First-principles data

| crystal | symmetry | system | functional | remark | result |
|---|---|---|---|---|---|
| NaLiNb₂O₆ | #146 | N incorporated on the O sublattice (NO) (3-fold site), 16.7% N-doped | PBEsol | - | cell parameter a 5.412 angstrom; length of lattice vector c 13.81 angstrom; average distance from the dopant site to its 3 nearest neighbors 2.189 angstrom; relative change in volume per atom 3.458 % |
| ordered Sr₀.₅Ca₀.₅H₂ | #31 | (100)-oriented surface, 7.5-Å-thick slab | optB88-vdW | - | E_vac − E_VBM 4.39 eV |
| ZnSiO₃ (zinc metasilicate) | #12 | (100)-oriented surface, 5.9-Å-thick slab | MACE-MPA-0 (machine-learned potential) | - | specific surface energy -0.44 J/m2 |
| AuCu₃Sn₄ | #12 | - | PET-OMat-S (machine-learned potential) | - | cell volume per atom 20.6 Å³ per atom |
| Al3Sb2P | Cmc21 | (110) surface, 12.5 Å film | HSE06 | - | E_vac − E_VBM 5.57 eV |
| chalcopyrite copper indium sulfide | #122 | Zn incorporated on the Cu sublattice (ZnCu), 1 of 8 replaced | SevenNet-l3i5+D3(BJ) (machine-learned potential) | - | energy of substitution -0.45 eV |
| MoSeTe | #187 | - | HSE06@PBE | - | calculated widest DOS gap near the Fermi level EF 0.957 eV; calculated E_LUMO − E_HOMO 0.957 eV |
| Cd₂HgZn₂S₅ | #8 | - | PW91 | doubtful: it includes the strain energy of another functional's geometry | formation energy per atom -0.63 eV atom⁻¹ |
| TiMo₃N₄ | #164 | +2% biaxial strain in the (0001) plane | LAK | - | DOS within ~0.4 eV of EF 0.396 states/eV per atom |
| ZrNb₂CN₂ | #12 | Ti incorporated on the Zr sublattice (TiZr), 1 of 5 replaced | PBEsol | - | energy of substitution 0.02 eV |
| BaSbBr | #43 | - | PET-OMat-S+D3(BJ) (machine-learned potential) | - | bulk modulus B 26 GPa |
| MnPdGe | #189 | (101̄0)-oriented surface, 10.1-Å-thick slab | PBEsol | - | calculated bandgap energy 0.00 eV |
| Sc₂Ge₂Te₅ | #164 | Ga incorporated on the Ge sublattice (GaGe), 1 of 8 replaced | rev-vdW-DF2 | - | cell parameter a 4.157 angstrom; length of lattice vector c 17.10 angstrom; average distance from the dopant site to its 6 nearest neighbors 3.000 angstrom; relative change in volume per atom -0.377 % |
| FeCoB₂ | #38 | - | SevenNet-0 (machine-learned potential) | - | formation energy per atom -0.41 eV atom⁻¹ |
| gamma-indium(III) selenide | - | neutral interstitial Cu atom (Cuᵢ), selenium-rich, 30 atoms/cell | SCAN | doubtful: it includes the strain energy of another functional's geometry | E_form 0.80 eV |
| WMoS4 | Pmmn | sheet, 2 layers | r²SCAN+rVV10 | - | electron effective mass 0.42 m0 |